## tetragonal Ni₃Ta, (100) facet, 3.6-Å-thick slab
SevenNet-l3i5 (machine-learned potential) results
surface energy: 1.93 J/m2

## Ag₂ScY₃ (space group #123), (110) facet, 7.5-Å-thick slab
GGA-PBEsol results
surface energy: 1.10 J/m2